First-principles data

Compound & Functional & Memory window [V] & Log10 of the retention time in s & Log10 of the erase time in s \\
\hline
threefold-coordinated oxygen vacancy adjacent to two Sc atoms in 4 nm HfO$_{2}$ on 4.5 nm SiO$_{2}$ & HSE06 defect levels and relaxation energies in a Poisson and trap-rate device model & 2.69 & 11 & -2.30 \\